Simulation summary

With transition-state theory on r2SCAN-D4//PBE0-D3(BJ) with Lindemann falloff, we obtain for the gas-phase reaction Al(CH3CH(CH3)O)(CH3)2 → AlH(CH3)2 + CH3C(CH3)O (remark: the same calculation in ωB97M-V missed its lab check on main-group rates; the saddle lies below the separated products) a log10 of the rate constant in s⁻¹ at 300 °C in 100 Pa of N2 of 1.6.

Calculations on AlCl3 adsorbed on bare TiN(100) (coverage 0.86 per nm², intact) with r2SCAN+rVV10 yield a slab deformation energy of 0.46 eV, an adsorbate deformation energy of 0.93 eV, an interaction energy between the deformed adsorbate and the deformed surface of -4.40 eV, a nonlocal correlation contribution to the adsorption energy (dispersion) of -0.48 eV, an adsorption ΔZPE of 0.04 eV and a maximum adsorbate vibrational wavenumber (harmonic approximation) of 684 cm⁻¹.

With PBEsol ΔSCF on r2SCAN+rVV10 geometries, we obtain for an N atom (in a molecule with no bond to the surface; bonded to H and 2 C; donating an H bond to O) of intact adsorbed pyrrole on amorphous Al2O3 with a surface OH density of 7.2 nm⁻² (0.90 nm⁻² coverage) (remark: one small patch, and a learned potential made the glass; the surface is metastable, as it has a lower form; a bond of the surface opens) a N 1s core-level binding energy (CLBE, from the surface's pre-adsorption vacuum level, aligned to one measured peak) of 404.80 eV.

With rev-vdW-DF2, we obtain for cyclo-[CH(SiH2)CHCHCHCH] on Si-terminated TaSi2(10-12) a d(Si–C) in the adsorbate of 1.94 Å and a longest intra-adsorbate C-C bond length of 1.55 Å.